Simulation summary

Crystal & Symmetry & Case & Method & Density of states within about 0.4 eV of the Fermi level [states/eV per atom] \\
\hline
Cu3Sn & P63/mmc & As substituting for Cu, 1 in 18 & DFT (r2SCAN) & 0.268 \\